PBEsol on HSE06 geometries gives an Os-on-Si substitution in beta-Si₃N₄ (charge -1, spin 1/2, about Cs symmetry, nucleus: Os with 5 N at 1.89 to 2.46 Å, part of the defect and with the most spin) (remark: transition-metal guests' couplings missed their lab check; much of the isotropic part may be the PAW potential's error; the PAW potential made test molecules' isotropic parts too large; the orbital term is left out, and may be large; the isotropic part lacks core polarization) a ¹⁸⁹Os HFC constant a_iso of -59.5 MHz. r2SCAN-D4//ωB97X-D3(BJ) gives the product complex of the gas-phase abstraction Zn(C2H5)2 + O → Zn(CH3CH)(C2H5) + OH (triplet) (remark: not checked against measurements) a 298 K enthalpy referenced to the isolated reactants of -242.9 kJ mol⁻¹. PBEsol on r2SCAN+rVV10 geometries gives WZ Zn₀.₆₇Mg₀.₃₃O(0001) between (0001)-oriented ruthenium plates with no voltage across them (8 cation planes thick, ordered alloy with zigzag chains of the rarer cation, hcp Ru strained to fit the film, abrupt single-domain model) (remark: the same calculation in r2SCAN+rVV10 missed its lab check; a band edge is near the Fermi level in r2SCAN+rVV10, so carriers may spill into the film; includes any change in the interface's bonding) a Φn(P away from electrode) − Φn(P toward electrode) of -0.95 eV. r2SCAN+rVV10 gives an adsorbed Pd6 cluster on the basal plane of monolayer 1T-PtSe₂ (lowest heaped or upright form) a shortest Pd-Pd internuclear distance in the cluster of 2.57 Å, a minimum distance to surface Se atoms of 2.42 Å, a Bader charge transfer from the cluster to the support (positive when the cluster loses electrons) of 0.18 e, a net spin magnetization of the cluster by Hirshfeld partitioning of 0.0 μB and a cluster–support adhesion energy, E_adh (gas-phase cluster fixed in the adsorbed geometry as reference, positive for binding) of 6.84 eV. DFT (LDA) gives sphalerite-type BeO with Mg occupying 4.17% of the cation sublattice (stress-free, one quasi-random Be46Mg2O48 cell) (remark: not checked against measurements) a unit-cell dimension a of 3.793 Å. r2SCAN+rVV10 on r2SCAN geometries gives cleavage through a sheet of Cr on Ta sites in the (10-10) plane of TaN [P-6m2] (WC-type structure, 2.95 Cr per nm² or 1 per 4 primitive cells of the plane, neutral cell, cut between atomic planes 1.70 Å apart, with N outermost on one side and Ta on the other) (remark: not checked against measurements; r2SCAN probably overstates the clean faces' magnetism; the clean faces are a reconstruction, which may need heat to form) a segregation energy per Cr atom from the bulk to the relaxed fracture surface (negative for an embrittler) of -0.47 eV, a relative change in relaxed cleavage energy compared with the pristine crystal of -4.5 % and a relaxed work of separation W_sep (both surfaces combined) of 4.71 J/m^2. ωB97M-V//r2SCAN+rVV10 predicts that the reaction O-Hf(NMe2)3* + H2O → O-Hf(NMe2)2(OH)* + HNMe2 (co-reactant's ligand exchange; following O-H* + Hf(NMe2)4 → O-Hf(NMe2)3* + HNMe2; the grafted Hf is bonded to two O and one OH of the surface) on hydroxylated monoclinic HfO₂(001) with 7.6×10¹⁴ cm⁻² bridging OH groups (1.06 nm² cell) (remark: r2SCAN+rVV10 missed its lab check on barriers; the path ends above the lowest product, and the step's own rise may be far lower) has an Ea,overall incl. desorption (largest energy increase from any state to a later one) of 1.08 eV. binary-encounter-Bethe (BEB) theory on Hartree-Fock orbitals with an ωB97M-V threshold predicts that gaseous PH2(hmds) (name: (bis(trimethylsilyl)amino)phosphine) (remark: not checked against measurements) has a rate coefficient for ionization by electron impact (Maxwell–Boltzmann distribution, k_BT_e = 2 eV) of 6.8e-16 m³/s, a rate coefficient for ionization by electron impact (Maxwell–Boltzmann distribution, k_BT_e = 3 eV) of 5.5e-15 m³/s, a rate coefficient for ionization by electron impact (Maxwell–Boltzmann distribution, k_BT_e = 5 eV) of 3.7e-14 m³/s and a rate coefficient for ionization by electron impact (Maxwell–Boltzmann distribution, k_BT_e = 10 eV) of 2e-13 m³/s. r2SCAN+rVV10 with HSE06 band edges gives a Ca-on-Sb substitution in rhombohedral Sb₂Te₃ (in the growth that favours it most, with chemical potentials relative to the elements of -3.83 eV for Ca and -0.33 eV for Sb) (remark: an unsure finite-size correction; not checked against measurements) a formation energy E_f of the defect with charge -1 for a Fermi level at the top of the valence band of 0.36 eV and a midgap formation energy of 0.15 eV. LAK on r2SCAN geometries predicts that an O atom (bonded to 1 In and 3 Zn; 3.05 Å from the defect) at interstitial H (charge +1; as a hydroxyl; nearest metals Zn at 2.3 Å, Ga at 2.5 Å, Zn at 2.5 Å, In at 2.7 Å and Ga at 2.9 Å) in amorphous In-Ga-Zn oxide (In:Ga:Zn = 2:1:2) (remark: such values missed their lab check; a learned potential made the glass) has a ¹⁷O C_Q of 2.73 MHz. PBEsol ΔSCF on HSE06 geometries predicts that an O atom (bonded to 1 Zr at 1.91 Å and 1 Hf at 1.95 Å with an angle of 154°; 2.2 Å from the defect's centre; 0.8 Å into the orthorhombic Hf0.5Zr0.5O2 from the interface) at an O vacancy (charge +2; 3.0 Å into the orthorhombic Hf0.5Zr0.5O2 from the interface) in a stack of orthorhombic Hf0.5Zr0.5O2(100) on amorphous SiO2 (remark: atoms' shifts narrowly missed their lab check; one small model of the interface; the alloy is an ordered stand-in) has an O 1s core-level shift (CLS) referenced to the same atom in the defect-free cell of 0.34 eV, an initial-state component of the O 1s CLS vs. the same atom in the defect-free cell of 0.33 eV and an O 1s chemical shift due to final-state effects, relative to the same atom in the defect-free system of 0.01 eV. DFT (LDA) gives ZrSSe over SnS₂ (Se, Zr and S planes from the bottom up) under AbC AbC-to-AbC BcA sliding (sites lettered from the bottom, anions in capitals, strained to a common lattice) (remark: not checked against measurements) an ideal interlayer shear strength for sliding from AbC AbC stacking of 644 MPa. PBEsol on r2SCAN+rVV10 geometries gives a ferroelectric o-phase (Pca21) Hf₀.₅Zr₀.₅O₂ (001) layer between two grounded Ag (111) contacts (8 cation planes thick, ordered alloy, fcc Ag strained to fit the film, abrupt single-domain model, polarization counted from cubic fluorite) (remark: the same calculation in r2SCAN+rVV10 missed its lab check; includes any change in the interface's bonding) a Φn(P away from electrode) − Φn(P toward electrode) of -0.50 eV. rev-vdW-DF2 predicts that the band of the Zn-C stretch of CH2 bonded to C and Zn (one mode per cell) at the reacting site after the step ZnEt2 → ZnEt* + Et* on clean (110) surface of molybdenum (1.1 nm² cell) (remark: the product may have lower forms) has a d_avg of the bonds involved in the stretching mode of 1.985 Å. DFT-HSE06 predicts that P on Si's site with added H near the interface of pseudomorphic Si0.5Ge0.5 on Si(001) (3.4 Å into the Si from interface 1) (remark: one site in one model; shallow levels aren't counted; the passivant doesn't stay bonded at the defect; its depth differs with its charge) has a stable charge state across the Si₀.₅Ge₀.₅ band gap of 0.00 e. r2SCAN on HSE06 geometries predicts that N on O's site next to N on O's site in MgO [Fm-3m] (charge +3, spin 1/2, about C2v symmetry, nucleus: Mg with 4 O at 1.89 to 2.11 Å and 2 N at 1.98 to 2.54 Å, 2.54 Å from the atom with the most spin, mean of 2 alike) has a ²⁵Mg quadrupolar coupling constant CQ of -6.03 MHz and a spin-up minus spin-down electron count in the atom's Voronoi cell of 0.025 electrons.